[DFT (r2SCAN)] (100)-oriented OsHf7O16 surface [P1] (remark: may be polar): surface energy = 1.46 J m-2